Calculated properties

At the r2SCAN level, Sc$_6$Ni$_2$Au (space group Immm, no. 71) shows a scandium 3d density of states at the Fermi energy per eV per scandium atom of 1.06, a nickel 3d density of states at the Fermi energy per eV per nickel atom of 0.33 and a gold 5d density of states at the Fermi energy per eV per gold atom of 0.084.